{"compound": "film of cubic TiN(100) on cubic ZnAl2O4(100)", "method": "r2SCAN+rVV10 with HSE06 band edges", "remark": "this method failed a lab check: a barrier's change between two metals on one substrate", "ΦBn [eV]": 2.08, "ΦBp [eV]": 3.96}